Q: What does B2GP-PLYP-D3(BJ)//ωB97X-D3(BJ) give for the gas-phase dissociation SiH2(NH2) → SiH2 + NH2 (remark: not checked against measurements)?
A: The BDE(0 K) is 3.49 eV.

Q: What does harmonic transition-state theory on rev-vdW-DF2 give for the reaction H2O* → OH* + H* on Rh(111) precovered with 7.9 O per nm² (1.01 nm² cell) (remark: this method missed its lab check on clean surfaces' barriers; the layer rearranges into a higher form than its reference, and a lower one may exist; the barrier may be too high, as the path starts above the reactants' lowest state; the search may have missed a lower arrangement of the layer)?
A: The lg(k_fwd/s⁻¹) at 200 °C is -6.8, the lg(k_fwd/s⁻¹) at 300 °C is -3.3, the lg(k_fwd/s⁻¹) at 400 °C is -0.9 and the log10(k_rev/s⁻¹) at 300 °C, per site at unit coverages is 5.2.

Q: What does rev-vdW-DF2 give for solid Mo(C5H8N2)2(C5H7N2)2(NtBu)2 (C5H8N2 has SMILES Cc1cc(C)[nH]n1, C5H7N2 has SMILES Cc1cc(C)[n-]n1) (molecular crystal, space group Pc, 2 formula units per primitive cell) (remark: this method missed its lab check on differences between like compounds; this functional's sublimation energies depend on the pseudopotentials)?
A: The static sublimation energy without vibrational contributions is 171.4 kJ/mol, the molar enthalpy of sublimation at T = 298 K, taken as the electronic sublimation energy minus 2RT is 166.4 kJ/mol, the energy required to separate the crystal into isolated molecules frozen at their crystal geometry is 180.0 kJ/mol and the molecular relaxation energy (gas-phase minimum minus isolated molecule at its crystal geometry) is -8.6 kJ/mol.

Q: What does HSE06 + Boltzmann transport with a constant relaxation time give for Hf5Sn4 [P63/mcm] (r2SCAN lattice parameters and atomic positions) (remark: the same calculation in r2SCAN missed its lab check on Hall coefficients for a constant mean free path; so anisotropic that a polycrystal's value can lie far from the mean)?
A: The ordinary R_H (B ∥ a, B → 0, 295 K) is 2.14 ×10⁻¹⁰ m³/C, the weak-field ordinary Hall constant at 295 K for a c-axis field (positive if hole-like) is 0.837 ×10⁻¹⁰ m³/C and the directionally averaged low-field Hall coefficient R_0 at T = 295 K is 1.71 ×10⁻¹⁰ m³/C.